| Crystal | Symmetry | Theory | Remark | Mean altermagnetic splitting in HSE06 [eV] |
|---|---|---|---|---|
| BiCu₂F₈Rb | I422, tetragonal | a test of r²SCAN's magnetic order (no splitting calculated) | - | 0.000 |
| HKMnO | Cmce, orthorhombic | a test of r²SCAN+rVV10's magnetic order (no splitting calculated) | - | 0.000 |
| CuO | P4₂/mmc, tetragonal | a test of r²SCAN's magnetic order (no splitting calculated) | - | 0.000 |
| orthorhombic perovskite CaMnO₃ | - | a study of an altermagnet's splitting in HSE06 (with r²SCAN's k-mesh correction) | from a coarse k-mesh | 0.027 |
| murdochite-type Cu₆O₈Pb | - | a test of r²SCAN's magnetic order (no splitting calculated) | - | 0.000 |
| Cl₂F₄IrK | P4₂/mcm, tetragonal | a test of r²SCAN's magnetic order (no splitting calculated) | - | 0.000 |
| CrF₃K | I4/mcm, tetragonal | a test of r²SCAN+U's magnetic order (no splitting calculated) | - | 0.000 |
| Cu₂FeGeS₄ | I4̄2m, tetragonal | a test of r²SCAN's magnetic order (no splitting calculated) | - | 0.000 |